First-principles data

NbW2C3 (space group P-6m2) by r2SCAN with the coupling to phonons → linear specific heat coefficient at the r2SCAN level 5.83 mJ/(mol K²)
Na3C4S (space group Immm) by r2SCAN with the coupling to phonons → linear specific heat coefficient at the r2SCAN level 5.40 mJ/(mol K²)
HgZn10Tl intermetallic (space group I4_1/amd) by r2SCAN with the coupling to phonons → linear specific heat coefficient at the r2SCAN level 9.56 mJ/(mol K²)
zirconium nitride Zr6N5 (space group P4/mmm) by r2SCAN with the coupling to phonons → linear specific heat coefficient at the r2SCAN level 38.69 mJ/(mol K²)
titanium niobium nitride Ti3NbN4 (space group Pm-3m) by r2SCAN with the coupling to phonons → linear specific heat coefficient at the r2SCAN level 17.87 mJ/(mol K²)
terbium thorium selenide TbThSe2 (space group R-3m) by r2SCAN with the coupling to phonons → linear specific heat coefficient at the r2SCAN level 10.89 mJ/(mol K²)
ZrHgCd2 intermetallic (space group P4/mmm) by r2SCAN with the coupling to phonons → linear specific heat coefficient at the r2SCAN level 10.28 mJ/(mol K²)
ZrNb6 (space group R-3) by r2SCAN with the coupling to phonons → linear specific heat coefficient at the r2SCAN level 77.59 mJ/(mol K²)
PdAu2Be3 intermetallic (space group P4mm) by r2SCAN with the coupling to phonons → linear specific heat coefficient at the r2SCAN level 4.92 mJ/(mol K²)
cobalt beryllium silicide Co3BeSi4 (space group R-3m) by r2SCAN with the coupling to phonons → linear specific heat coefficient at the r2SCAN level 11.17 mJ/(mol K²)
Li2MgMo6CN8 (space group R3m) by r2SCAN with the coupling to phonons → linear specific heat coefficient at the r2SCAN level 8.31 mJ/(mol K²)
ScPt3B (space group Cmm2) by r2SCAN with the coupling to phonons → linear specific heat coefficient at the r2SCAN level 4.84 mJ/(mol K²)
Ra8Hg4Sn3Bi (space group P4/mmm) by r2SCAN with the coupling to phonons → linear specific heat coefficient at the r2SCAN level 30.15 mJ/(mol K²)
titanium indium boride Ti2InB2 (space group P-6m2) by r2SCAN with the coupling to phonons → linear specific heat coefficient at the r2SCAN level 3.51 mJ/(mol K²)
Au2In3 intermetallic (space group P6_3/mmc) by r2SCAN with the coupling to phonons → linear specific heat coefficient at the r2SCAN level 6.52 mJ/(mol K²)
zirconium niobium nitride Zr5NbN6 (space group C2/m) by r2SCAN with the coupling to phonons → linear specific heat coefficient at the r2SCAN level 21.15 mJ/(mol K²)